monoclinic Hf$_{2}$ZrS$_{2}$Se$_{4}$ in C2/m | r2SCAN+D3(BJ) | a-axis lattice constant: 13.87 angstrom | unit-cell parameter b: 3.721 angstrom | lattice constant c: 8.850 angstrom | mass density: 6.250 g cm⁻³ | avg. NN distance r$_{NN}$: 2.613 angstrom | conventional-cell β: 105.6 °